Simulation summary

Task: estimate the LAK result for Ti2TaPd3SiGe2 (space group Pm) (remark: doubtful: it includes the strain energy of another functional's geometry).
Answer: enthalpy of mixing ΔH$_{mix}$ from the Amm2 end members Ti$_2$TaPd$_3$Ge$_3$ and Ti$_2$TaPd$_3$Si$_3$ -2.809 meV per atom